At the HSE level, the Co<sub>i</sub>–Ga<sub>Si</sub> center in Si-I (charge 0, spin 1, about C3v symmetry, nucleus: Ga with 4 Si at 2.35 to 2.45 Å and 1 Co at 2.43 Å, part of the defect, 2.43 Å from the atom with the most spin) (remark: the isotropic part lacks core polarization) shows a principal ⁶⁹Ga hyperfine value (smallest in size) of -6.84 MHz, a principal ⁶⁹Ga hyperfine value (middle in size) of 6.91 MHz and a principal ⁶⁹Ga hyperfine value (largest in size) of 6.91 MHz.
At the PBEsol in Quantum ESPRESSO on r²SCAN+rVV10 geometries level, a ferroelectric o-phase (Pca21) HfO<sub>2</sub> (001) layer between two grounded Pt (111) contacts (film: 8 cation layers, single domain, electrodes: FCC Pt strained to film, interfaces: abrupt, polarization reference: cubic fluorite) (remark: not checked against measurements; the electrode is strained by up to 6.2%; an electrode reconstructed) shows an out-of-plane electric field in the film (negative if it opposes the polarization) of 3.1 MV/cm.
According to RPBE//rev-vdW-DF2, Si<sub>3</sub>H<sub>8</sub>(ad) → SiH<sub>3</sub>SiH<sub>2</sub>SiH<sub>2</sub>(ad) + H(ad) on Ni/Si-terminated NiSi(111) precovered with CO at 8.6 × 10¹⁴ cm⁻² (1.16 nm² surface supercell) (remark: the surface itself rearranges; the layer rearranges into a higher form than its reference, and a lower one may exist; the saddle is mainly another motion than the bond's breaking; it binds differently on the clean surface) has an energy of the transition state less that on the clean surface, both relative to the gas of 1.48 eV.
At the r²SCAN level, diffusion of the pair of substitutional Cu and a vacancy on Ti sites along the Σ3 (111)[1-10] symmetric tilt grain boundary in rock-salt TiN (remark: not checked against measurements) shows a migration barrier (along [1-10]) of 3.01 eV, a migration barrier (along [11-2]) of 3.01 eV, a migration barrier in the easiest direction minus the bulk's of 0.10 eV and a migration barrier in the easiest direction minus the bulk's, plus the segregation energy of 0.29 eV.
At the r²SCAN on r²SCAN+rVV10 geometries level, a C atom (bonded to H, C and S, and to Ge of the surface; one of 2 alike) of intact adsorbed thiophene on adsorbate-free Ge(100) with buckled Ge-Ge dimers in a p(2×2) arrangement (at a coverage of 0.78/nm²) shows a Bader charge of C (ground state) of -0.37 e, a Bader charge of C (with the core hole, counting its charge) of -1.17 e, an adsorbate's gain of Bader electrons with the core hole (which overstates the charge transfer) of 0.56 and a range of the initial-state C 1s shifts over the like atoms (highest less lowest) of 0.05 eV.
According to r²SCAN on HSE06 geometries, the point defect Mo<sub>Ge</sub> in argutite (GeO<sub>2</sub>) (charge +1, spin 1/2, about D2h symmetry, nucleus: O with 3 Ge at 1.85 to 1.92 Å, 4.5 Å from the atom with the most spin, mean of 4 alike) has a quadrupole coupling eQVzz/h of ¹⁷O of 7.73 MHz and a net spin on the atom (in its Voronoi cell) of 0.002 electrons.
At the PBEsol on HSE06 geometries level, the Se<sub>As</sub>–O<sub>As</sub> center in zincblende GaAs [F-43m] (charge +1, spin 1/2, about Cs symmetry, nucleus: Ga with 4 As at 2.44 to 2.46 Å, 4.09 Å from the atom with the most spin, mean of 2 alike) (remark: this charge is never the stable one; the isotropic part lacks core polarization) shows an isotropic ⁶⁹Ga hyperfine coupling a of 88.9 MHz and an axial ⁶⁹Ga hyperfine coupling b (A∥ = a + 2b) of 5.72 MHz.
According to transition-state theory on PBEsol with r²SCAN+rVV10's prefactor, a single O adatom on Re(0001) (remark: the same calculation in r2SCAN+rVV10 missed its lab check on barriers) has a rate per path of hopping in the easiest direction (25 °C) of 0.015 s⁻¹, a rate per path of hopping in the easiest direction (100 °C) of 14 s⁻¹, a rate per path of hopping in the easiest direction (250 °C) of 36000 s⁻¹ and a rate per path of hopping in the easiest direction (400 °C) of 2.8e+06 s⁻¹.
At the TASK on r²SCAN geometries level, ZnTe (F-43m) with 6.25% of the Te atoms replaced by Br (1.1×10²¹ cm⁻³) (neutral dopants in a periodic supercell, lattice constants fixed at the undoped r2SCAN+rVV10 values, without SOC) (remark: not checked against measurements) shows a dopant scattering potential for electrons (rms matrix element times cell volume, between states 1.03 Å⁻¹ apart and 0.39 eV from the band edge) of 84 eV Å³.
At the HSE level, the Zn<sub>Ga</sub>–Al<sub>Ga</sub> center in wurtzite GaN (charge 0, spin 1/2, about C1 symmetry, nucleus: Ga with 4 N at 1.93 to 1.96 Å, 1.95 Å from the atom with the most spin, the 3rd highest in isotropic coupling's size of 3 such) shows a quadrupole coupling eQVzz/h of ⁶⁹Ga of 13.6 MHz, a field-gradient asymmetry η of 0.34, a net spin on the atom (in its Voronoi cell) of -0.005 electrons, a net s spin on the atom (in its PAW sphere) of -0.005 electrons, a net p spin on the atom (in its PAW sphere) of -0.007 electrons and a net d spin on the atom (in its PAW sphere) of 0.007 electrons.
According to rev-vdW-DF2 on r²SCAN+rVV10 geometries, the reaction Si-C + H2S → Si-SH + H-C of one molecule with one Si-C bond in a-SiC:H with 42 at.% H (modeled as Si<sub>40</sub>C<sub>44</sub>H<sub>60</sub>) (typical-bond average, N = 3) (remark: barely checked against measurements; the glass is a bond-switching model; probably about 0.2 eV too low, to judge by coupled cluster on molecules; many such bonds gave no path) has a transition-state energy (relative to the free gas and the empty glass) of 3.03 eV and an activation barrier (from the molecule's lowest state beside the bond) of 2.75 eV.
According to RPBE//rev-vdW-DF2, CH<sub>2</sub>N* dissociation to HCN* + H* over N-precovered (8.2 nm⁻²), Al-terminated θ-CuAl<sub>2</sub>(001) (1.46 nm² surface supercell) (remark: the surface itself rearranges; the layer rearranges into a higher form than its reference, and a lower one may exist; the layer has a lower arrangement that the search missed; the search may have missed a lower arrangement of the layer; may include a further rebuilding of the surface) has an activation barrier from the adsorbed reactant of 1.21 eV.
At the HSE level, an O vacancy near the interface of nitrided SiO2 on 4H-SiC(11-20) (distance to interface 1 = 4.6 Å, in a-SiO<sub>2</sub>, Si coordination number 2) (remark: one site in one model; shallow levels aren't counted) shows a stable charge across the gap of 4H-SiC of 0.00 e.
According to r²SCAN ΔSCF on r²SCAN+rVV10 geometries, a Mo atom (bonded to 6 F) of intact adsorbed MoF6 on fluorinated monoclinic HfO<sub>2</sub>(-111) surface (18.3 F/nm²) (at a coverage of 0.76/nm²) (remark: not checked against measurements; the surface is metastable, as it has a lower form; a bond of the surface opens; less sure, as electrons probably drifted into a level that the hole pulls down; less sure for a transition metal in a compound) has a core-level Mo 3d5/2 binding-energy shift (relative to Mo bonded to 6 F in gaseous MoF6) of -1.16 eV and a final-state (screening) part of the Mo 3d5/2 shift (relative to Mo bonded to 6 F in gaseous MoF6) of -2.28 eV.
At the HISS level, a regular Si-O bond in the near-interface region of SiO<sub>2</sub> on the (001) surface of Ge (1.8 Å into the amorphous SiO2 from interface 1, total charge 0, reaction: Si-O + H2 → Si-H + H-O) (remark: one path at one site in one model; may include a change elsewhere in the stack; not checked against measurements) shows an energy of the initial state relative to the neutral site alone and H2 in the gas of 0.01 eV, an energy of the transition state relative to the neutral site alone and H2 in the gas of 2.53 eV and an energy of the final state relative to the neutral site alone and H2 in the gas of 1.11 eV.
At the PBEsol on HSE06 geometries level, the Ti<sub>In</sub>–N<sub>O</sub> center in bixbyite In<sub>2</sub>O<sub>3</sub> [Ia-3] (charge +3, spin 1/2, on the In site with 6 O at a mean 2.19 Å, about C1 symmetry, nucleus: In with 5 O at 2.10 to 2.16 Å, 3.53 Å from the atom with the most spin) (remark: the isotropic part lacks core polarization) shows an isotropic ¹¹⁵In hyperfine coupling a of 16.8 MHz and an axial ¹¹⁵In hyperfine coupling b (A∥ = a + 2b) of 2.82 MHz.